At the r2SCAN level, an O atom (bonded to 4 Zn; 2.64 Å from the defect) at interstitial H (charge -1; as H on metal; nearest metals Zn at 1.7 Å, Zn at 1.8 Å, Zn at 2.4 Å, Zn at 2.6 Å and Zn at 2.6 Å) in amorphous InGaZnO_x (In/Ga/Zn molar ratio 1/1/4) (remark: not checked against measurements; a learned potential made the glass; usually not the lowest form at this charge; without the cell's charged background, about 0.2 eV higher per unit of positive charge; with the core hole its sign may differ) shows an initial-state O 1s core-level binding energy shift relative to the O average in the defect-free film of -0.39 eV and a change in the atom's initial-state O 1s binding energy on introducing the defect of -0.63 eV.
According to rev-vdW-DF2 with spin-orbit coupling, a 5-layer stack of WSe2 in AbA BcB CaC BcB AbA stacking (registry given bottom first, anions in caps) (remark: not checked against measurements) has an atom-averaged electrostatic potential of layer 2 minus that of layer 1 (counting from the bottom) of -42.4 mV, an atom-averaged electrostatic potential of layer 3 minus that of layer 2 (counting from the bottom) of -50.7 mV, an atom-averaged electrostatic potential of layer 4 minus that of layer 3 (counting from the bottom) of 50.7 mV and an atom-averaged electrostatic potential of layer 5 minus that of layer 4 (counting from the bottom) of 42.4 mV.